DFT results

PBEsol run on CdZn4S4Se (No. 160), (11-20) slab, 5.8 Å thick finished: theoretical band gap = 2.12 eV